Si dangling bond (backed by two Si and one O) with Al in place of the Si near the interface of HfO2/SiO2 on Si(001), 0.5 Å deep in Si, interface 4, bottom Si(001)/SiO$_2$ interface; HSE06 hybrid DFT (remark: one site in one model); total spin magnetic moment (q = 0): 0.00 μB; distance from the Al atom to its nearest bonded neighbor, O, in the 0 charge state: 1.689 Å; partial charge of the aluminum atom from intrinsic atomic orbitals, charge state 0: 0.74 e
La_Si defect near the polar-face SiO$_2$/4H-SiC interface, 3.0 Å into the amorphous SiO2 from interface 2, the C face, (000-1), of 4H-SiC against SiO2, at a site bonded to 1 C + 3 O; HSE06 hybrid DFT (remark: one site in one model); total spin magnetic moment (q = -1): 0.00 μB; distance from the La atom to its nearest bonded neighbor, O, in the -1 charge state: 2.115 Å; partial charge of the lanthanum atom from intrinsic atomic orbitals, charge state -1: 1.20 e
regular As-As bond with added H and F near the interface of Al2O3 on As-terminated In0.5Ga0.5As(001), 1.2 Å deep in In$_{0.5}$Ga$_{0.5}$As, interface 1, top As-terminated In$_{0.5}$Ga$_{0.5}$As(001)/Al$_2$O$_3$ interface; HSE06 hybrid DFT (remark: one site in one model); total spin magnetic moment (q = 0): 0.00 μB
O vacancy beside 2 Al dopants that replace 2 Hf near the m-HfO$_2$(001)/amorphous SiO$_2$ interface, 0.2 Å inside the m-HfO$_2$ layer, measured from interface 1; HSE06 hybrid DFT (remark: one site in one model; its depth differs with its charge); total spin magnetic moment (q = +2): 0.00 μB